Simulation summary

When CSe2 (P42/mnm) (started as P42/mnm) is calculated with r2SCAN (remark: doubtful: it includes the strain energy of another functional's geometry), the relative energy vs. the Pbcn polymorph is 7.55 meV/atom.